DFT results

crystal; symmetry; system; functional; remark; total magnetic moment per atom [μ_B/atom]
Cs2NaVClF5; #107; antiferromagnetic order between adjacent (001) planes; DFT-HSE06; -; 0.00
LaCoGe; #129; under biaxial strain of -2.25% in the (001) plane; DFT-PBEsol; -; 0.08
Fe4CoPd3; #123; -; DFT-r2SCAN; -; 1.91
Mo2Re2S3Te5; #156; -; rVV10; -; 0.03
RbLiIrF6; #149; -; TASK; -; 0.11
fluorite-type NpH2; -; -; DFT-r2SCAN; not the ground state; 1.23
cubic perovskite KNiF3; -; under biaxial strain of -0.75% in the (001) plane; DFT-PBEsol; -; 0.00
NbMoGa6; #123; same cell size and shape as NbMoAl6; DFT-r2SCAN; -; 0.10
FePd2Cu; #139; UUDD spin arrangement; DFT-HSE06; -; 0.00
Co3Ag4Cu; P2/m; +1.5% biaxial strain in the (001) plane; MS0; -; 0.77
TaV2MoO6; #146; -; DFT-PBEsol; doubtful: the cells may differ in a second way, such as a distortion that only some of them made, so their differences needn't come from the stated change; 0.31
LiMgFeO3; #44; -; DFT-r2SCAN; -; 0.00
Cs2InCrCl6; #225; -; DFT-PBEsol; not the ground state; 0.30
Fe5Co3PtNi; #99; -; WC; -; 1.94
TiFeN; P4/nmm; spins parallel; MS1; -; 0.77
CoCuO4; I41md; at 16 GPa; DFT-HSE06; -; 0.33